First-principles data

1. zinc-blende ZnS (space group #216): r²SCAN magnetic moment per atom 0.00 Bohr magnetons per atom
2. NbCuO₃ (space group #12): r2SCAN+U magnetic moment per atom 0.00 Bohr magnetons per atom
3. CoSc₃C₄ (space group #71): r²SCAN density 4.54 g/cm^3, decomposition energy (negative if stable) -50 meV per atom, cohesive energy (E_coh) 6.44 eV per atom, total DOS at the Fermi energy 0.26 per eV per atom
4. cubic YNaK₂F₆: HSE06 theoretical smallest direct band-gap energy E_g,dir 8.58 eV
5. Ga₁₆Os₇Zr₆ (space group #107): r²SCAN formation energy from the elements -0.40 eV per atom
6. trigonal potassium lithium sulfate(0001): r2SCAN+rVV10 (remark: may be polar) surface energy per unit area 0.57 J/m²
7. NiTlP₃O₉ (space group #146): r2SCAN+U bulk modulus K 45 GPa
8. AlZnSc (space group #71): r²SCAN density 4.29 g/cm^3, decomposition energy (negative if stable) 22 meV per atom, total DOS at the Fermi energy 0.56 per eV per atom